{"formula": "elementary step RhCl(CO)* → RhCl* + CO* on Rh(211) at an O precoverage of 15.0 nm⁻²", "case": "1.07 nm² of surface per periodic cell", "xc": "harmonic transition-state theory on rev-vdW-DF2", "remark": "this method missed its lab check on clean surfaces' barriers; the surface itself rearranges; the layer rearranges into a higher form than its reference, and a lower one may exist; the search may have missed a lower arrangement of the layer", "base-10 logarithm of the forward reaction rate constant in s⁻¹ at 200 °C": -9.9, "base-10 logarithm of the forward reaction rate constant in s⁻¹ at 300 °C": -5.6, "base-10 logarithm of the forward reaction rate constant in s⁻¹ at 400 °C": -2.6}
{"formula": "cyclo[CCCH2CH2CH(O)CCH2CH]* → cyclo[CCCH2CH2CH(O)CCHCH]* + H* on Ir(100)", "xc": "harmonic transition-state theory on RPBE//rev-vdW-DF2", "base-10 logarithm of the forward reaction rate constant in s⁻¹ at 200 °C": 8.2, "base-10 logarithm of the forward reaction rate constant in s⁻¹ at 300 °C": 9.1, "base-10 logarithm of the forward reaction rate constant in s⁻¹ at 400 °C": 9.8, "log10(k_rev/s⁻¹) at 300 °C, per site at unit coverages": 6.4}
{"formula": "elementary step MoO2* → MoO* + O* on C-covered Mo(110) with 7.1 preadsorbed C atoms per nm²", "case": "1.12 nm² of surface per periodic cell", "xc": "harmonic transition-state theory on optB88-vdW//rev-vdW-DF2", "remark": "the same calculation in rev-vdW-DF2 missed its lab check on clean surfaces' barriers; the surface itself rearranges; the layer has a lower arrangement that the search missed; the search may have missed a lower arrangement of the layer; may include a further rebuilding of the surface", "base-10 logarithm of the forward reaction rate constant in s⁻¹ at 200 °C": -1.0, "base-10 logarithm of the forward reaction rate constant in s⁻¹ at 300 °C": 1.5, "base-10 logarithm of the forward reaction rate constant in s⁻¹ at 400 °C": 3.2}
{"formula": "surface reaction RhCl(CO)2(ads) → RhCl(CO)(ads) + CO(ads) on Al/Rh-terminated RhAl(110) with preadsorbed Rh at a coverage of 15.8 nm⁻²", "case": "1.01 nm² of surface per periodic cell", "xc": "harmonic transition-state theory on optB88-vdW//rev-vdW-DF2", "remark": "the same calculation in rev-vdW-DF2 missed its lab check on clean surfaces' barriers; the surface itself rearranges; may be too fast, as any rise to the separated fragments isn't counted", "base-10 logarithm of the forward reaction rate constant in s⁻¹ at 200 °C": 10.8, "base-10 logarithm of the forward reaction rate constant in s⁻¹ at 300 °C": 11.2, "base-10 logarithm of the forward reaction rate constant in s⁻¹ at 400 °C": 11.5, "base-10 logarithm of the reactive sticking coefficient at 300 °C": 0.0}
{"formula": "the reaction Hf(HF)NF3* → HfNF3* + HF* on Hf/N-terminated HfN(100)", "xc": "harmonic transition-state theory on RPBE//rev-vdW-DF2", "remark": "freeing the products takes more than this barrier; a reactant or product has no intact minimum", "base-10 logarithm of the forward reaction rate constant in s⁻¹ at 200 °C": 9.4, "base-10 logarithm of the forward reaction rate constant in s⁻¹ at 300 °C": 10.1, "base-10 logarithm of the forward reaction rate constant in s⁻¹ at 400 °C": 10.5}
{"formula": "elementary step RuO4* → RuO3* + O* on Si-covered Ru(10-15) with 5.9 preadsorbed Si atoms per nm²", "case": "1.35 nm² of surface per periodic cell", "xc": "harmonic transition-state theory on optB88-vdW//rev-vdW-DF2", "remark": "the same calculation in rev-vdW-DF2 missed its lab check on clean surfaces' barriers; the barrier may be far too high, as the top wasn't joined to the reactant; no saddle, as the path falls straight to the products; may be too fast, as any rise to the separated fragments isn't counted", "base-10 logarithm of the forward reaction rate constant in s⁻¹ at 200 °C": 8.7, "base-10 logarithm of the forward reaction rate constant in s⁻¹ at 300 °C": 9.5, "base-10 logarithm of the forward reaction rate constant in s⁻¹ at 400 °C": 10.0, "base-10 logarithm of the reactive sticking coefficient at 300 °C": 0.0}
{"formula": "SiHCl3(ads) → SiHCl2(ads) + Cl(ads) on Si-terminated tetragonal MoSi2(112), N(CH3)2-precovered at 4.0 nm⁻²", "case": "1.24 nm² of surface per periodic cell", "xc": "harmonic transition-state theory on RPBE//rev-vdW-DF2", "remark": "the barrier may be too low, as DFT didn't follow the whole path; the reactant is unbound in this method, so this means little", "base-10 logarithm of the forward reaction rate constant in s⁻¹ at 200 °C": -0.9, "base-10 logarithm of the forward reaction rate constant in s⁻¹ at 300 °C": 1.6, "base-10 logarithm of the forward reaction rate constant in s⁻¹ at 400 °C": 3.4}
{"formula": "reaction between surface-bound Al(CH3) and H that leaves Al and CH4 adsorbed on the (111) plane of platinum", "xc": "harmonic transition-state theory on RPBE//rev-vdW-DF2", "base-10 logarithm of the per-site forward rate constant in s⁻¹ at 200 °C and unit coverages": -4.7, "base-10 logarithm of the per-site forward rate constant in s⁻¹ at 300 °C and unit coverages": -1.7, "base-10 logarithm of the per-site forward rate constant in s⁻¹ at 400 °C and unit coverages": 0.4, "log10(k_rev/s⁻¹) at 300 °C, per site at unit coverages": 4.0}